[GGA-PBE] HfZrRe2Si2 (space group Amm2), -1.5% uniaxial strain along [100]: density of states within about 0.4 eV of the Fermi level = 0.253 states/eV per atom, energy relative to the unstrained cell = 2.885 meV/atom, uniaxial stress, positive in tension = -3.816 GPa
[WC] V2RuCoSi2 (space group Pmn21): density of states within about 0.4 eV of the Fermi level = 0.930 states/eV per atom
[SCAN] Ta3NbN4 (space group Cm): density of states within about 0.4 eV of the Fermi level = 0.155 states/eV per atom
[r²SCAN] Ru3IrO8 (space group C2/m): density of states within about 0.4 eV of the Fermi level = 0.483 states/eV per atom